| crystal | case | functional | remark | ΔEr for forming the adsorbed products from the non-interacting reactants [eV] |
|---|---|---|---|---|
| non-crystalline HfO₂ with 6.7 surface OH groups per square nanometer | reaction O-H* + HfCpCl3 → O-Hf(C5H5)Cl2* + HCl (HfCpCl3 = trichloro(cyclopentadienyl)hafnium) at a full inhibitor layer of bis(dimethylamino)dimethylsilane (bound by SiMe2(NMe2)2 + H* → SiC4H12N* + C2H7N; 1.7 per nm²), less one molecule per cell,, A = 1.19 nm² per cell | r²SCAN+rVV10 | not checked against measurements; one patch of a glass that a learned potential made | -0.83 |